Simulation summary

| Compound | Case | Method | Remark | Adduct-intermediate electronic energy measured from the reactants at infinite separation [kJ/mol] | E_elec(TS2, Si–O breaking and H transfer) − E_elec(separated reactants) [kJ/mol] | Electronic energy of the product complex relative to the isolated reactants [kJ/mol] |
|---|---|---|---|---|---|---|
| aqueous cleavage of the Si-O bond of Si-OH at a corner of the cage Si4O6, whose other corners bear H (a cluster model of SiO2) by F⁻ | associative pathway, 3 additional explicit waters, etchant concentration 1 mol/L | ωB97M-V/SMD//B3LYP-D4 | this method missed its lab check | -81.8 | 45.0 | 45.5 |